Simulation summary

Ca2Zn7Al in P-4m2; rev-vdW-DF2; mean density of states in a window of roughly ±0.4 eV centred on EF 0.442 states/eV per atom
Hf4ZnN2S in P-6m2, neutral N_{i} defect, supercell of 32 atoms; DFT-PBEsol; mean density of states in a window of roughly ±0.4 eV centred on EF 0.303 states/eV per atom
Ta2CN in P-3m1, neutral Ta vacancy (next to 3 C and 3 N), 32-atom cell; DFT-r2SCAN; mean density of states in a window of roughly ±0.4 eV centred on EF 0.397 states/eV per atom
ordered BaMg0.25Zn0.75Ge in Imm2; DFT-PBEsol; mean density of states in a window of roughly ±0.4 eV centred on EF 0.384 states/eV per atom; ΔH_mix relative to BaZnGe (P63/mmc) and BaMgGe (P63/mmc) 13.80 meV/atom
Au3Ag2In4 in P3m1; HSEsol; mean density of states in a window of roughly ±0.4 eV centred on EF 0.303 states/eV per atom
Mn2PtNi9 in Cmmm; DFT-r2SCAN; mean density of states in a window of roughly ±0.4 eV centred on EF 0.814 states/eV per atom; spin polarization ratio near the Fermi energy -54.52 %; maximum atom-resolved spin moment 3.700 μ_B
Nb2Mo3 in R-3m; WC; mean density of states in a window of roughly ±0.4 eV centred on EF 0.579 states/eV per atom
Heusler MnFe2Si; DFT-PBEsol; mean density of states in a window of roughly ±0.4 eV centred on EF 0.827 states/eV per atom; spin polarization ratio near the Fermi energy 84.11 %; maximum atom-resolved spin moment 2.400 μ_B
Zn2Ga in I4/mmm, Ge_{Ga} defect, 1 of 9 replaced; r2SCAN+SOC (remark: doubtful: the cells may differ in a second way, such as a distortion that only some of them made, so their differences needn't come from the stated change); mean density of states in a window of roughly ±0.4 eV centred on EF 0.235 states/eV per atom
Ta3NbIr5 in Imm2; DFT-r2SCAN (remark: doubtful: the cells may differ in a second way, such as a distortion that only some of them made, so their differences needn't come from the stated change); mean density of states in a window of roughly ±0.4 eV centred on EF 0.524 states/eV per atom; ΔH_mix relative to Ta4Ir5 (I4/mmm) and Nb4Ir5 (I4/mmm) -4.090 meV/atom
NiIn5 in I4/mcm, Pb substituting for In (10-fold site), 1 in 20; N12 (remark: doubtful); mean density of states in a window of roughly ±0.4 eV centred on EF 0.363 states/eV per atom
Ti6C5F in C2/m; HISS; mean density of states in a window of roughly ±0.4 eV centred on EF 0.231 states/eV per atom